Simulation summary

At the ωB97M-V//ωB97X-D3(BJ) level, the reaction GeHF(g) + e⁻ → GeH⁺(g) + F(g) + 2e⁻ (remark: not checked against measurements) shows a thermodynamic threshold (T = 0 K) of 12.96 eV. According to RPBE//rev-vdW-DF2, the reaction cyclo[C(CHCH2)CHCHCHCHCH]* → cyclo[C(CHCH)CHCHCHCHCH]* + H* on Mo(111) (remark: not checked against measurements) has a reaction energy with each species adsorbed separately of 0.09 eV. According to ωB97M-V//ωB97X-D3(BJ), electron ionization of gaseous YCl3(CO) with neutral loss of YCl3 to leave CO⁺ and 2 free electrons (remark: not checked against measurements) has a thermodynamic threshold (T = 0 K) of 14.80 eV. According to r2SCAN+rVV10, Mo single atom + V_Se(top) + V_Se(bottom), nearest pair, in free-standing 1T-PtSe2 monolayer (activated state for permeation through the membrane) has a distance of the atom from the monolayer mid-plane of 0.46 angstrom, a QB(Mo) of 1.16 e, a Hirshfeld moment on Mo of 1.62 μB, a total magnetization of 2 μB, a d_min(Mo–Pt) of 2.36 angstrom and a d_min(Mo–Se) of 2.53 angstrom.